First-principles data

HISS + one-dimensional multiphonon theory with HSE06 coupling gives a missing O atom in θ-alumina (O sublattice position coordinated by 3 Al atoms, mean separation 1.83 Å, total spin magnetization 1 μB (charge state +1), 0 μB (charge state 0), metastable state of the 0 defect) (remark: one charge is never the lowest (negative U); such values missed their lab check badly, and real capture can be far faster) a direct multiphonon-emission cross section for valence-band hole capture at 300 K, q = 0 of 3.7e-22 cm².